Calculated properties

| Formula | System | Theory | Remark | Result |
|---|---|---|---|---|
| Al(CH3CH(CH2)CH3)(hfac) adsorbed on Al-terminated θ-CuAl2(001) | hfac: hexafluoroacetylacetonate | rev-vdW-DF2 | - | nearest-neighbor distance from adsorbate Al to surface Al 2.67 angstrom; minimum bond length from adsorbed-species oxygen to surface aluminum 1.90 angstrom; minimum bond length from adsorbed-species carbon to surface aluminum 2.23 angstrom; Al-C bond length of the adsorbed species 1.97 angstrom; longest C-C bond length in the adsorbate 1.54 angstrom; longest Al–O bond in the adsorbed species 1.89 angstrom |
| AlH(CH3)I/γ-TiAl(110) (Al-terminated) | - | rev-vdW-DF2 | some starts fell apart, so it may be short-lived | nearest-neighbor distance from adsorbate Al to surface Al 2.66 angstrom; minimum bond length from adsorbed-species aluminum to surface titanium 2.79 angstrom; minimum bond length from adsorbed-species hydrogen to surface aluminum 1.74 angstrom; minimum bond length from adsorbed-species iodine to surface aluminum 2.77 angstrom; Al-C bond length of the adsorbed species 1.98 angstrom; C-H bond length of the adsorbed species 1.10 angstrom |
| AlH2 adsorbed on Al-terminated RuAl(100) | - | rev-vdW-DF2 | - | nearest-neighbor distance from adsorbate Al to surface Al 2.73 angstrom; minimum bond length from adsorbed-species aluminum to surface ruthenium 3.01 angstrom; minimum bond length from adsorbed-species hydrogen to surface aluminum 1.77 angstrom; Al-H bond length of the adsorbed species 1.76 angstrom |
| Al[N(CH3)2]3Br adsorbate on the Al-terminated Al3Ta(110) slab | - | rev-vdW-DF2 | - | nearest-neighbor distance from adsorbate Al to surface Al 3.06 angstrom; minimum bond length from adsorbed-species nitrogen to surface aluminum 2.04 angstrom; Al-Br bond length of the adsorbed species 2.39 angstrom; longest Al–N bond in the adsorbed species 2.06 angstrom; longest C–N bond in the adsorbed species 1.50 angstrom |
| AlCl adsorbed on Al3Sc(111) exposing both Al and Sc atoms | - | rev-vdW-DF2 | - | nearest-neighbor distance from adsorbate Al to surface Al 2.60 angstrom; Al-Cl bond length of the adsorbed species 2.13 angstrom |